Calculated properties

Formula, Case, Method, Remark, C_Q (e²qQ/h) of ¹⁷O [MHz]
a-InGaZnO4 at a low density of 5.24 g/cm³, "O atom (bonded to 1 In, 1 Ga and 1 Zn; to 2 In, 1 Ga and 1 Zn without the defect; 2.91 Å from the defect) at interstitial H (charge -1; as H on metal; nearest metals Ga at 1.6 Å, Ga at 2.5 Å, In at 2.7 Å, Ga at 3.2 Å and Ga at 3.8 Å)", HSE06 on r²SCAN geometries, such values missed their lab check; a learned potential made the glass; usually not the lowest form at this charge, -3.43